Simulation summary

Task: estimate the r2SCAN+rVV10 result for a film of cubic NaCl (100) on orthorhombic SiS₂ (010), lattice match 3.
Answer: work of separation 0.147 J/m2, shortest film–substrate distance 3.23 Å and interface dipole Δ 0.0558 eV

Task: estimate the r2SCAN+rVV10 result for a film of MAX-phase Ti₂AlN (101̄0) on cubic BAs (110) (remark: this method failed a lab check: work of separation).
Answer: work of separation 1.51 J/m2

Task: estimate the r2SCAN+rVV10 result for a film of cubic SnTe (100) on rock-salt MgO (100).
Answer: work of separation 0.412 J/m2, shortest film–substrate distance 3.10 Å and interface dipole Δ 0.395 eV

Q: What does r2SCAN+rVV10 give for a film of hexagonal Co (101̄0) on hcp Os (0001)?
A: The work of separation is 4.96 J/m2, the shortest film–substrate distance is 2.43 Å and the Φ(Co) − Φ(Os) is -0.656 eV.

Task: estimate the r2SCAN+rVV10 result for the W₂C (111) (ζ-Fe2N structure)–Cr (110) interface.
Answer: work of separation 3.97 J/m2, interfacial work of adhesion (bounded above by 2γ of the metal) 3.97 J/m2, wetting angle θ 74.6 deg and vertical distance across the interface 1.22 Å

Task: estimate the r2SCAN+rVV10 result for a film of cubic RbBr (100) on X₁-La₂SiO₅ (101̄).
Answer: work of separation 0.446 J/m2, shortest film–substrate distance 2.68 Å and interface dipole Δ -0.693 eV

Q: What does r2SCAN+rVV10 give for a film of tetragonal ZrO₂ (001) on scheelite CaWO₄ (001)?
A: The work of separation is 2.11 J/m2, the shortest film–substrate distance is 2.27 Å and the interface dipole Δ is 0.0497 eV.

Q: What does r2SCAN+rVV10 give for Fm-3m SrF2(111) on C2/m AlNbO4(001)?
A: The work of separation is 0.713 J/m2, the shortest film–substrate distance is 1.84 Å and the interface dipole Δ is -0.903 eV.

Q: What does r2SCAN+rVV10 give for a film of β-PbF₂ (111) on rhombohedral ScCl₃ (0001)?
A: The work of separation is 0.206 J/m2, the shortest film–substrate distance is 3.07 Å and the interface dipole Δ is 0.201 eV.

Task: estimate the r2SCAN+rVV10 result for R-3m B6As(10-11) on Fm-3m PbS(110).
Answer: work of separation 1.51 J/m2, shortest film–substrate distance 1.94 Å and interface dipole Δ 0.757 eV

Q: What does r2SCAN+rVV10 give for a film of monoclinic Ta₂O₅ (100) on trigonal Te (101̄0)?
A: The work of separation is 0.298 J/m2, the shortest film–substrate distance is 2.84 Å and the interface dipole Δ is 0.300 eV.

Q: What does r2SCAN+rVV10 give for a film of cubic ScS (100) on cubic Li₃Sb (100) (remark: this method failed a lab check: work of separation)?
A: The work of separation is 0.700 J/m2.

Q: What does r2SCAN+rVV10 give for a film of hexagonal ZnO (101̄0) on ferroelectric orthorhombic HfO₂ (100)?
A: The work of separation is 1.64 J/m2, the shortest film–substrate distance is 1.96 Å and the interface dipole Δ is -0.661 eV.

Task: estimate the r2SCAN+rVV10 result for a film of rhombohedral B₆As (0001) on SiC (111)B (F4̄3m), lattice match 2.
Answer: work of separation 5.35 J/m2, shortest film–substrate distance 1.62 Å and interface dipole Δ -0.481 eV

Q: What does r2SCAN+rVV10 give for a film of tetragonal ScVO₄ (101) on tetragonal BaWO₄ (001)?
A: The work of separation is 0.921 J/m2, the shortest film–substrate distance is 2.10 Å and the interface dipole Δ is 0.0938 eV.

Task: estimate the r2SCAN+rVV10 result for Fm-3m VN(100) on P4/mmm MnGa(001), fit 2.
Answer: work of separation 2.56 J/m2 and shortest film–substrate distance 2.00 Å

Q: What does r2SCAN+rVV10 give for a film of orthorhombic ScSi (010) on orthorhombic Cu₂SnTe₃ (010), lattice match 4?
A: The work of separation is 1.11 J/m2, the shortest film–substrate distance is 2.33 Å and the Φ(ScSi) − Φ(Cu₂SnTe₃) is -1.93 eV.

Q: What does r2SCAN+rVV10 give for a film of cubic CsF (100) on cubic BaZrO₃ (100)?
A: The work of separation is 1.64 J/m2, the shortest film–substrate distance is 2.20 Å and the interface dipole Δ is -1.76 eV.

Task: estimate the r2SCAN+rVV10 result for a film of fcc Pt (100) on fcc Cu (100).
Answer: work of separation 4.10 J/m2, shortest film–substrate distance 2.43 Å and Φ(Pt) − Φ(Cu) 1.21 eV

Q: What does r2SCAN+rVV10 give for Ta(110) on Al2O3(100) (β-gallia structure) (remark: this method failed a lab check: a work of adhesion's change between two substrates)?
A: The work of separation is 0.790 J/m2, the interfacial work of adhesion (bounded above by 2γ of the metal) is 0.792 J/m2 and the wetting angle θ is 136 deg.

Q: What does r2SCAN+rVV10 give for Im-3m W(111) on P63mc ZnS(0001)A [4H polytype] (remark: this method failed a lab check: work of separation)?
A: The work of separation is 2.08 J/m2.

Task: estimate the r2SCAN+rVV10 result for a film of fcc Au (100) on tetragonal BaWO₄ (001) (remark: this method failed a lab check: work of separation).
Answer: work of separation 0.534 J/m2

Task: estimate the r2SCAN+rVV10 result for a film of cubic LiCl (100) on monoclinic ZnAs₂ (100).
Answer: work of separation 0.237 J/m2, shortest film–substrate distance 2.66 Å and interface dipole Δ -0.627 eV

Task: estimate the r2SCAN+rVV10 result for a film of cubic K₂SiF₆ (110) on tetragonal BaSrTi₂O₆ (100) [perovskite (110)].
Answer: work of separation 0.385 J/m2, shortest film–substrate distance 2.78 Å and interface dipole Δ 0.0868 eV